First-principles data

We ran optB88-vdW//rev-vdW-DF2 on chd adsorbed on Rh(111) precovered with 1.9 (EtCp) per nm² (1.57 nm² cell, chd: 1,3-cyclohexadiene) (remark: the same calculation in rev-vdW-DF2 missed its lab check on clean surfaces; the clean surface's cell may differ in width) and found that its change in adsorption energy relative to the clean surface (positive = weaker binding) is 0.28 eV.
We ran r2SCAN+rVV10//rev-vdW-DF2 on Mo(CH2CHCHCH2)3 adsorbed on Mo(110) with an H precoverage of 11.4 nm⁻² (surface cell area 1.75 nm²) (remark: the same calculation in rev-vdW-DF2 missed its lab check on clean surfaces; an adsorbed state may be short-lived) and found that its change in adsorption energy relative to the clean surface (positive = weaker binding) is 3.67 eV.
We ran optB88-vdW//rev-vdW-DF2 on additional O adatom on Ru(10-15) already carrying 8.9 O atoms/nm² (surface cell area 1.69 nm²) (remark: the same calculation in rev-vdW-DF2 missed its lab check on clean surfaces; the layer rearranges into a lower form than its reference; the search may have missed a lower arrangement of the layer; the clean surface's cell may differ in width) and found that its change in adsorption energy relative to the clean surface (positive = weaker binding) is 1.09 eV.
When O* on Ir(111) in the presence of 2.5 adsorbed Me-amd per nm² (1.61 nm² cell, Me-amd: N,N'-dimethylacetamidinate) is calculated with RPBE//rev-vdW-DF2 (remark: the same calculation in rev-vdW-DF2 missed its lab check on clean surfaces; the clean surface's cell may differ in width), the change in adsorption energy relative to the clean surface (positive = weaker binding) is 0.05 eV.
We ran optB88-vdW//rev-vdW-DF2 on Si3H8 adsorbed on Si-terminated CoSi2(111) precovered with 2.7 Me-amd per nm² (1.49 nm² cell, Me-amd: N,N'-dimethylacetamidinate) (remark: the same calculation in rev-vdW-DF2 missed its lab check on clean surfaces; the layer has a lower arrangement that the search missed; the clean surface's cell may differ in width) and found that its change in adsorption energy relative to the clean surface (positive = weaker binding) is -0.06 eV.